First-principles data

compound; symmetry; system; theory; remark; result
alpha-quartz silica; P3221, No. 154; O-site N, defect charge -1, C1 point symmetry; r²SCAN; -; "mean N–Si distance (defect N to 2 Si neighbours) 1.615 Å; net integrated spin magnetization 0 Bohr magnetons"
Si2N2O; Cmc21; N on O's site next to a vacancy of O, charge +1, Cs symmetry; PBEsol at r2SCAN's lattice; the structure may be metastable in r2SCAN; mean N–Si distance (defect N to 2 Si neighbours) 1.620 Å
diamond cubic Si; Fd-3m; As on Si's site next to interstitial N, charge 0, Cs symmetry; r²SCAN; -; "average N–Si bond length (2 bonds of the defect N, 64-site supercell, single k-point) 1.718 Å; net integrated spin magnetization 0 Bohr magnetons"